Simulation summary

La$_{2}$Ni$_{2}$GeAs (P$\bar{6}$m2, hexagonal) was studied in PBEsol+DMFT, where its maximum long-time d-shell magnetic moment in the paramagnetic phase equals 0.083 Bohr magnetons, its instantaneous d-shell moment (maximum over sites) equals 1.016 Bohr magnetons and its mass enhancement m*/m equals 1.242.
Ba2AlTaO6 (Fm-3m) was studied in LDA, where its lowest ω$_{opt}$(Γ) (< 0 if imaginary) equals 142.5 cm^-1.
ordered In$_{0.25}$Al$_{0.75}$P$_{0.25}$Sb$_{0.75}$ (R3m, rhombohedral) was studied in PBEsol (remark: without LO-TO splitting), where its highest phonon wavenumber at q = 0 (without LO–TO splitting) equals 416 cm^-1.
Hf4PtZn (Cmmm) was studied in MACE-MPA-0 (machine-learned potential), where its incompressibility equals 135 GPa.